clean tungsten (110) surface, (cyclopentadienyl)tris(dimethylamido)hafnium adsorbed on a full inhibitor layer of 3-hexyne (bound by hexyne → C6H9* + ½ H2; 3.4 per nm²), 1.48 nm² cell / r2SCAN+rVV10 (remark: not checked against measurements) / molecular adsorption energy (negative if bound): -0.83 eV
methylated amorphous SiO2 (a model of SiOCH), with 2.8 Si-CH3 and 1.4 OH per nm², phenol adsorbed, 1.45 nm² cell / r2SCAN+rVV10 (remark: not checked against measurements; one patch of a glass that a learned potential made; the slab may have a lower form) / molecular adsorption energy (negative if bound): -0.84 eV
bare Ru(0001), tricarbonyl(trimethylenemethane)ruthenium adsorbed on a full inhibitor layer of CF3COOH (bound by CF3COOH → C2O2F3* + ½ H2; 6.3 per nm²), less one molecule per cell,, 1.57 nm² cell / optB88-vdW//r2SCAN+rVV10 (remark: not checked against measurements) / molecular adsorption energy (negative if bound): -0.44 eV
amorphous TiO2 with 4.1 OH per 100 Å² of surface, MoO2Br2 adsorbed, 1.46 nm² cell / optB88-vdW//r2SCAN+rVV10 (remark: not checked against measurements; one patch of a glass that a learned potential made) / molecular adsorption energy (negative if bound): -1.20 eV
amorphous Ta2O5 with 4.7 OH per 100 Å² of surface, MoCl5 adsorbed on a full inhibitor layer of (dimethylamino)trimethylsilane (bound by SiMe3(NMe2) + H* → SiC3H9* + C2H7N; 3.9 per nm²), less one molecule per cell,, 1.27 nm² cell / HSE06-D3(BJ)//r2SCAN+rVV10 (remark: not checked against measurements; one patch of a glass that a learned potential made; the slab has a lower form) / molecular adsorption energy (negative if bound): -0.68 eV
AlN(0001) with 3/4 ML NH2 and 1/4 ML NH3 on the top-layer Al atoms, 3-hexyne adsorbed, 1.00 nm² cell / optB88-vdW//r2SCAN+rVV10 (remark: not checked against measurements; the polar slab has an unscreened field) / molecular adsorption energy (negative if bound): -0.66 eV
O-bound tris(dimethylamido)molybdenum fragment from the reaction of Mo(NMe2)4 with surface O-H (byproduct HNMe2) on amorphous Al2O3 having 7.2 OH per nm², H2 adsorbed, 1.11 nm² cell / optB88-vdW//r2SCAN+rVV10 (remark: not checked against measurements; a structure isn't fully relaxed; its electronic state is in doubt; one patch of a glass that a learned potential made; the precursor's own reaction is doubtful; the slab has a lower form) / molecular adsorption energy (negative if bound): 0.01 eV
OH- and NH-terminated β-Si3N4(0001) (6.0 OH/nm², 6.0 NH/nm²), HfCl4 adsorbed on a full inhibitor layer of (dimethylamino)trimethylsilane (bound by SiMe3(NMe2) + H* → SiC3H9* + C2H7N; 2.0 per nm²), 1.50 nm² cell / optB88-vdW//r2SCAN+rVV10 (remark: not checked against measurements; the slab has a lower form) / molecular adsorption energy (negative if bound): -0.44 eV